DFT results

compound	case	theory	remark	result
isolated neutral Be–Bi atom pair	lowest state found, E(AB) − E(A) − E(B)	scalar-relativistic ωB97M-V	not checked against measurements; lacks spin-orbit coupling, which matters here	pair interaction energy at an interatomic distance of 0.8 Å 129.5 eV; pair interaction energy at an interatomic distance of 0.9 Å 82.69 eV; pair interaction energy at an interatomic distance of 1 Å 54.19 eV; pair interaction energy at an interatomic distance of 1.1 Å 36.29 eV; pair interaction energy at an interatomic distance of 1.2 Å 24.65 eV; pair interaction energy at an interatomic distance of 1.3 Å 16.85 eV
an isolated pair of neutral Zn and Tl atoms	lowest electronic state found, relative to the separate atoms	scalar-relativistic r2SCAN	not checked against measurements	pair interaction energy at an interatomic distance of 0.35 Å 8464.4 eV; pair interaction energy at an interatomic distance of 0.4 Å 5806.6 eV; pair interaction energy at an interatomic distance of 0.45 Å 4108.5 eV; pair interaction energy at an interatomic distance of 0.5 Å 2950.3 eV; pair interaction energy at an interatomic distance of 0.6 Å 1553.9 eV; pair interaction energy at an interatomic distance of 0.7 Å 869.8 eV
isolated neutral Rh–Pd atom pair	lowest state found, E(AB) − E(A) − E(B)	scalar-relativistic CCSD(T)	not checked against measurements	pair interaction energy at an interatomic distance of 0.4 Å 5650.4 eV; pair interaction energy at an interatomic distance of 0.6 Å 1694.3 eV; pair interaction energy at an interatomic distance of 0.7 Å 977.5 eV; pair interaction energy at an interatomic distance of 0.8 Å 560.9 eV; pair interaction energy at an interatomic distance of 0.9 Å 330.8 eV; pair interaction energy at an interatomic distance of 1 Å 201.2 eV
isolated neutral Fe–Ge atom pair	lowest state found, E(AB) − E(A) − E(B)	scalar-relativistic r2SCAN	not checked against measurements	pair interaction energy at an interatomic distance of 0.6 Å 712.6 eV; pair interaction energy at an interatomic distance of 0.7 Å 425.6 eV; pair interaction energy at an interatomic distance of 0.8 Å 258.9 eV; pair interaction energy at an interatomic distance of 0.9 Å 157.6 eV; pair interaction energy at an interatomic distance of 1 Å 96.44 eV; pair interaction energy at an interatomic distance of 1.1 Å 59.09 eV
isolated neutral Br–Hf atom pair	lowest state found, E(AB) − E(A) − E(B)	scalar-relativistic r2SCAN	not checked against measurements; lacks spin-orbit coupling, which matters here	pair interaction energy at an interatomic distance of 1.8 Å 2.593 eV; pair interaction energy at an interatomic distance of 2 Å -2.096 eV; pair interaction energy at an interatomic distance of 2.2 Å -3.969 eV
an isolated pair of neutral C and In atoms	lowest electronic state found, relative to the separate atoms	scalar-relativistic CCSD(T)	not checked against measurements	pair interaction energy at an interatomic distance of 0.45 Å 844.8 eV; pair interaction energy at an interatomic distance of 0.5 Å 631.8 eV; pair interaction energy at an interatomic distance of 0.6 Å 355.2 eV; pair interaction energy at an interatomic distance of 0.7 Å 204.5 eV; pair interaction energy at an interatomic distance of 0.8 Å 122.6 eV; pair interaction energy at an interatomic distance of 0.9 Å 76.15 eV
an isolated pair of neutral Tc and Sn atoms	lowest electronic state found, relative to the separate atoms	scalar-relativistic Hartree-Fock	not checked against measurements	pair interaction energy at an interatomic distance of 1.4 Å 51.91 eV; pair interaction energy at an interatomic distance of 1.5 Å 35.00 eV; pair interaction energy at an interatomic distance of 1.6 Å 23.64 eV; pair interaction energy at an interatomic distance of 1.8 Å 10.68 eV; pair interaction energy at an interatomic distance of 2 Å 4.345 eV; pair interaction energy at an interatomic distance of 2.2 Å 1.190 eV
an isolated pair of neutral Tl atoms	lowest electronic state found, relative to the separate atoms	scalar-relativistic PBE0	not checked against measurements; lacks spin-orbit coupling, which matters here	pair interaction energy at an interatomic distance of 1.2 Å 176.7 eV; pair interaction energy at an interatomic distance of 1.3 Å 116.4 eV; pair interaction energy at an interatomic distance of 1.4 Å 76.02 eV; pair interaction energy at an interatomic distance of 1.5 Å 49.58 eV; pair interaction energy at an interatomic distance of 1.6 Å 32.29 eV; pair interaction energy at an interatomic distance of 1.8 Å 13.39 eV